Computed values

1. gas-phase dissociation HfCpBr⁺ → HfCp⁺ + Br: ωB97M-V//ωB97X-D3(BJ) (remark: not checked against measurements; a ground state's spin is unsure; spin-contaminated) ΔE of dissociation at 0 K 4.19 eV
2. gas-phase dissociation Co(CO)2(NO)(CNMe)⁺ → Co(CO)2(NO)⁺ + CNMe, CNMe: methyl isocyanide: ωB97M-V//ωB97X-D3(BJ) (remark: not checked against measurements; far from the other functionals; spin-contaminated) ΔE of dissociation at 0 K 1.96 eV
3. gas-phase dissociation HfF4(PMe3)⁻ → HfF4⁻ + PMe3: ωB97M-V//ωB97X-D3(BJ) (remark: not checked against measurements; the ion is at best metastable; a dipole-bound anion wouldn't show in this basis) ΔE of dissociation at 0 K 0.30 eV
4. gas-phase elimination of the NH2⁻ anion from GaH(NH2)⁻ to leave GaH: ωB97M-V//ωB97X-D3(BJ) (remark: not checked against measurements) ΔE of dissociation at 0 K 2.66 eV
5. the gas-phase dissociation 1-C6H12⁺ → CH3CH2CH2CHCHCH2⁺ + H, parent molecule: 1-hexene: ωB97M-V//ωB97X-D3(BJ) (remark: not checked against measurements) ΔE of dissociation at 0 K 1.60 eV
6. OH neutral loss (MoO(OH)⁻ → MoO⁻, gas phase): ωB97M-V//ωB97X-D3(BJ) (remark: not checked against measurements; a ground state's spin is unsure) ΔE of dissociation at 0 K 4.84 eV
7. gas-phase dissociation InMe(OEt)⁺ → InMe⁺ + OEt: ωB97M-V//ωB97X-D3(BJ) (remark: not checked against measurements; a structure keeps a stray imaginary mode) ΔE of dissociation at 0 K 2.79 eV
8. gas-phase dissociation GeEt2Cl2⁺ → GeEt2Cl + Cl⁺: ωB97M-V//ωB97X-D3(BJ) (remark: not checked against measurements) ΔE of dissociation at 0 K 7.86 eV
9. gas-phase dissociation CH3C≡CH⁺ → CH3CC + H⁺, parent molecule: propyne: ωB97M-V//ωB97X-D3(BJ) (remark: not checked against measurements) ΔE of dissociation at 0 K 9.23 eV
10. the gas-phase dissociation SiHFCl⁺ → SiHCl + F⁺: ωB97M-V//ωB97X-D3(BJ) (remark: not checked against measurements) ΔE of dissociation at 0 K 14.48 eV
11. the gas-phase dissociation MnCp2⁻ → MnCp + Cp⁻: ωB97M-V//ωB97X-D3(BJ) (remark: not checked against measurements; the double hybrid and the other functionals disagree) ΔE of dissociation at 0 K 1.59 eV
12. the gas-phase dissociation Mg(tBu)Cl⁻ → MgCl⁻ + tBu: ωB97M-V//ωB97X-D3(BJ) (remark: not checked against measurements) ΔE of dissociation at 0 K 1.08 eV
13. gas-phase reaction LiBr⁻ → Li⁻ + Br: ωB97M-V//ωB97X-D3(BJ) (remark: not checked against measurements) ΔE of dissociation at 0 K 4.21 eV
14. the gas-phase dissociation PMe2Ph⁺ → PMe2⁺ + Ph: ωB97M-V//ωB97X-D3(BJ) (remark: not checked against measurements) ΔE of dissociation at 0 K 3.92 eV
15. the gas-phase dissociation Ti(OiPr)4⁻ → Ti(OiPr)3⁻ + OiPr: ωB97M-V//ωB97X-D3(BJ) (remark: not checked against measurements) ΔE of dissociation at 0 K 4.47 eV
16. gas-phase dissociation SnCl(NMe2)⁺ → Sn(NMe2) + Cl⁺: ωB97M-V//ωB97X-D3(BJ) (remark: not checked against measurements; a structure keeps a stray imaginary mode) ΔE of dissociation at 0 K 9.27 eV
17. gas-phase dissociation ZnMe(O2CH)⁺ → Zn(O2CH)⁺ + CH3: ωB97M-V//ωB97X-D3(BJ) (remark: not checked against measurements) ΔE of dissociation at 0 K 1.57 eV
18. the gas-phase dissociation MoOI2⁻ → MoOI + I⁻: ωB97M-V//ωB97X-D3(BJ) (remark: not checked against measurements) ΔE of dissociation at 0 K 2.59 eV
19. gas-phase bond cleavage in AuCl2⁻ yielding AuCl + Cl⁻: ωB97M-V//ωB97X-D3(BJ) (remark: not checked against measurements) ΔE of dissociation at 0 K 3.32 eV
20. bond cleavage in isolated GeF⁻ to give Ge + F⁻: ωB97M-V//ωB97X-D3(BJ) (remark: not checked against measurements; an atom's spin-orbit lowering may be too small) ΔE of dissociation at 0 K 2.85 eV
21. the gas-phase dissociation Ru(tBu-dad)⁺ → Ru + tBu-dad⁺, tBu-dad: 1,4-di-tert-butyl-1,4-diazabutadiene: ωB97M-V//ωB97X-D3(BJ) (remark: not checked against measurements; an atom's spin-orbit lowering may be too small) ΔE of dissociation at 0 K 5.46 eV
22. the gas-phase dissociation GaBr3(thf)⁺ → GaBr2(thf) + Br⁺, thf: tetrahydrofuran: ωB97M-V//ωB97X-D3(BJ) (remark: not checked against measurements) ΔE of dissociation at 0 K 6.21 eV
23. reaction CH2ClI⁺(g) → CHClI(g) + H⁺(g): ωB97M-V//ωB97X-D3(BJ) (remark: not checked against measurements) ΔE of dissociation at 0 K 7.86 eV
24. the gas-phase dissociation SOI2⁻ → SI2 + O⁻: ωB97M-V//ωB97X-D3(BJ) (remark: not checked against measurements) ΔE of dissociation at 0 K 5.13 eV